Computed values

Q: What does r²SCAN give for an O atom (bonded to 2 In, 1 Ga and 1 Zn; 3.90 Å from the defect) at an O vacancy (charge +2; the missing O was bonded to 2 In and 2 Ga; nearest metals Ga at 2.0 Å, Ga at 2.3 Å, In at 2.5 Å, In at 2.5 Å and Ga at 3.0 Å) in amorphous InGaZnO4 quenched at 3 K/ps (remark: such values missed their lab check; a learned potential made the glass)?
A: The ¹⁷O quadrupolar coupling constant C_Q is -3.38 MHz and the quadrupolar asymmetry parameter η_Q is 0.57.